Computed values

Within r²SCAN, HfTa2Zr3GaBi2 (Amm2) (remark: doubtful: the reference from which the result counts may be unsound) is found to have an enthalpy of mixing ΔH_mix from the P6̄2m end members Hf₃Zr₃GaBi₂ and Ta₃Zr₃GaBi₂ of -4.610 meV/atom.